Simulation summary

- m-HfO2, (Nb_Hf + H_i) complex, charge +1, spin 1/2, about C1 symmetry, nucleus: Nb with 7 O at 2.05 to 2.20 Å and 1 H at 2.33 Å, part of the defect and with the most spin: DD-PBE0 on HSE06 geometries (remark: transition-metal guests' couplings missed their lab check; the orbital term is left out, and may be large) axial part (A∥ − A_iso)/2 of the niobium-93 hyperfine tensor -102 MHz